| Crystal | Symmetry | Functional | Volume [Å³ per atom] |
|---|---|---|---|
| PbHgSe2 | P-4m2 | PBEsol+D3(BJ) | 32.7 |